Computed values

## SrPtTeO₆ (No. 149)
LDA results
calculated Eg^dir: 2.555 eV

## Mg4InGaBi2N8 (Pm)
DD-RSH-CAM results
calculated Eg^dir: 1.690 eV

## Ge3Si5 (P-4m2), +3.6% biaxial strain in the (110) plane, other dimensions held
HSE12s results
calculated Eg^dir: 1.185 eV

## Rb₂NaAuO (No. 123)
PBEsol+D3 results
calculated Eg^dir: 0.570 eV

## Ca₂MgN₆C₆O₆ (No. 148)
LAK results
calculated Eg^dir: 4.920 eV

## griceite (LiF), biaxially strained by +1.6% in the (110) plane
DD-r2SCANH results
calculated Eg^dir: 15.27 eV
experimental value: unstrained LiF (Fm-3m): band gap 13.7 eV (single crystal, optical absorption)

## KTl₂InBr₄ (No. 10), biaxially strained by -2.4% in the (100) plane
HSE06 results
calculated Eg^dir: 2.362 eV

## CuGa₃As₂Se₂ (No. 115), at 4.5 GPa
r²SCAN results
calculated Eg^dir: 0.603 eV

## MgLaCuP2 (P3m1), -2.4% biaxial strain in the (11-20) plane, other dimensions held
r2SCANh+SOC results
calculated Eg^dir: 1.861 eV
ΔE vs. the undeformed cell: 15.38 meV per atom
half-trace of the in-plane stress tensor (compression negative): -5.264 GPa

## ecandrewsite (ZnTiO₃), +2.25% strain applied along the [0001] axis
PBEsol results
calculated Eg^dir: 3.063 eV
experimental value: unstrained ZnTiO3 (R-3): band gap 3.1 eV

## MgZn₂WN₄ (No. 121)
r²SCAN results
calculated Eg^dir: 2.648 eV

## Ca₆S₅Se (No. 12), at 6 GPa
PBEsol results
calculated Eg^dir: 2.589 eV

## Ba₃BeN₂Se (No. 123)
HISS+SOC results
calculated Eg^dir: 1.082 eV
hole conductivity effective mass (directional harmonic mean): 0.779 m0

## zircon-type LaVO₄, +3% strain applied along the [001] axis
MS2 results
calculated Eg^dir: 3.251 eV

## ordered Ga₀.₅Al₀.₅Se (No. 62)
LDA results
calculated Eg^dir: 1.599 eV

## B1 BaO, at 2 GPa
HSE06 results
calculated Eg^dir: 3.192 eV
experimental value: BaO (NaCl type, Fm-3m) at ambient pressure: smallest direct gap 3.98 eV (single crystal, 2 K, direct gap at X point)